compound	symmetry	functional	inverse screening length μ [Å⁻¹]
NaCaYF6	P3	a fit to the RPA's screening (on r2SCAN's bands)	1.50
LiGe2N3	Cmc21	a fit to the RPA's screening (on r2SCAN's bands)	1.39
LiSi2N3	Cmc21	a fit to the RPA's screening (on r2SCAN's bands)	1.42
RhVO4	I41md	a fit to the RPA's screening (on r2SCAN's bands)	1.44
K4BeSb2	R-3m	a fit to the RPA's screening (on r2SCAN's bands)	1.02
K3As7	P-1	a fit to the RPA's screening (on r2SCAN's bands)	1.11
As8P8Te4	P-1	a fit to the RPA's screening (on r2SCAN's bands)	1.16
RbK2Ag3As2	R-3m	a fit to the RPA's screening (on r2SCAN's bands)	1.16
Mg3GeSe4	I4/mmm	a fit to the RPA's screening (on r2SCAN's bands)	1.19
alpha-BeO	-	a fit to the RPA's screening (on r2SCAN's bands)	1.54
Li2HfS3	Immm	a fit to the RPA's screening (on r2SCAN's bands)	1.28
ThOS	P4/nmm	a fit to the RPA's screening (on r2SCAN's bands)	1.41
K2PdC2	P-3m1	a fit to the RPA's screening (on r2SCAN's bands)	1.14
InCl	R3	a fit to the RPA's screening (on r2SCAN's bands)	1.16
defect chalcopyrite CdGa2Se4	-	a fit to the RPA's screening (on r2SCAN's bands)	1.19
K2Li3InTe4	P42/nnm	a fit to the RPA's screening (on r2SCAN's bands)	1.11
Cs3Bi	Fm-3m	a fit to the RPA's screening (on r2SCAN's bands)	1.05
LiCd2AlS4	I-42m	a fit to the RPA's screening (on r2SCAN's bands)	1.23
PbCl2	P-62m	a fit to the RPA's screening (on r2SCAN's bands)	1.26
Cs3TlCl6	R-3c	a fit to the RPA's screening (on r2SCAN's bands)	1.19
BN	P63/mmc	a fit to the RPA's screening (on r2SCAN's bands)	1.40
CsLuZn3Se5	R3m	a fit to the RPA's screening (on r2SCAN's bands)	1.22
InAlSnCl6	Pna21	a fit to the RPA's screening (on r2SCAN's bands)	1.18
Cs2KAg3P2	R-3m	a fit to the RPA's screening (on r2SCAN's bands)	1.17
CsSi	C2/c	a fit to the RPA's screening (on r2SCAN's bands)	1.10
Cs2CaThO4	Pnnm	a fit to the RPA's screening (on r2SCAN's bands)	1.34
LuGeSe3	R-3	a fit to the RPA's screening (on r2SCAN's bands)	1.23
ZnIn2Se4	I-4	a fit to the RPA's screening (on r2SCAN's bands)	1.19
Ba5Lu2Hf5O18	P3	a fit to the RPA's screening (on r2SCAN's bands)	1.43
NaBC	P-6m2	a fit to the RPA's screening (on r2SCAN's bands)	1.31
SrSnS2	P21/c	a fit to the RPA's screening (on r2SCAN's bands)	1.22
chalcopyrite CuGaS2	-	a fit to the RPA's screening (on r2SCAN's bands)	1.30